- Lu6Co7Ni5 (R-3m): DFT (r2SCAN) (remark: the magnetic order is undecided) maximum magnetic moment on an individual atom 1.67 μB, volume magnetization μ<sub>0M</sub> 0.41 T, modulus of the electron spin polarization P(E<sub>F</sub>) 33 %, lowest energy among non-FM spin configurations, referenced to FM 2.5 meV per magnetic atom
- Cr<sub>2</sub>MnO<sub>5</sub> (C2/c, monoclinic): DFT (r2SCAN) mass per unit volume 5.12 g/cm^3, energy relative to competing phases 30 meV atom⁻¹, energy of cohesion 5.30 eV atom⁻¹